Computed values

## SrCu5P3 (Cmcm)
DFT (r2SCAN) results
bulk modulus: 109 GPa

## CdZn3Te4 (I-42m)
DFT (r2SCAN) results
net moment: 0.0 μB/atom

## Sc5S7 (C2/m)
r²SCAN+rVV10 results
mean ε2 of the transitions between bands from 800 to 2500 nm: 4.4
mean absorption of a small sphere in water from 700 to 1350 nm: 6.6 μm² per μm³
mean absorption of a small sphere in water from 400 to 700 nm: 2.3 μm² per μm³

## SnAl4Sb2Se (I-42m)
strained cells' stresses (r²SCAN+rVV10) results
longitudinal modulus, as AMSET was given it: 96 GPa

## CdBeGe2P4 (I-4)
DD-r²SCANH with spin-orbit coupling results
calculated band gap: 1.7 eV

## antiperovskite PbCa3O (Pm-3m)
DFT (r2SCAN) results
density: 5.04 g/cm³
energy above competing phases: -47 meV/atom
cohesive energy: 4.15 eV/atom

## InCu2BSe4 (I-42m)
hybrid HSE06, Reuss's bound at 300 K results
Reuss bulk modulus at 300 K by HSE06: 69.2 GPa

## wolframite-type TaScO4 (P2/c)
r²SCANh, of the electrons alone, at long wavelengths results
birefringence: 0.094
refractive index: 2.103